formula  symmetry  theory  electron effective mass [m_e]
InSb2Se4Br  C2/m  r2SCAN+rVV10  0.31
HgAsO3  P-31m  r2SCAN+D4  0.23
GaAlN2  Pmc21  r²SCAN  0.26
vacancy-ordered double perovskite Rb2ZrCl6  Fm-3m  r2SCAN+rVV10  2.31
CaPbSb2Br4  P3m1  r2SCAN+rVV10  0.36
Na3HSe  Pm-3m  r²SCAN  0.35
AlSbSe3  Cmc21  r2SCAN+rVV10  0.96
BaSrCu4O4  I-4m2  r²SCAN  0.40